Simulation summary

A surface Ir atom (bonded to O and 9 Ir, and to N of the adsorbate; 1.1 Å below the adsorbate-free surface's top heavy atom; one of 2 alike) beside intact adsorbed NH on Ir(111) with one fcc-bound O atom per four top-layer Ir atoms (2×2 periodicity) (at a coverage of 0.98/nm²) was studied in PBEsol ΔSCF on r2SCAN+rVV10 geometries, where its core-level Ir 4f7/2 binding energy (from the Fermi level, calibrated to one measured line) equals 61.03 eV and its core-level Ir 4f7/2 binding-energy shift (relative to the substrate's own line) equals 0.22 eV.